Computed values

formula	space group	functional	remark	formation energy [eV per atom]
La$_6$P$_2$Se$_3$S	No. 5	vdW-DF-C09	doubtful: it includes the strain energy of another functional's geometry	-2.0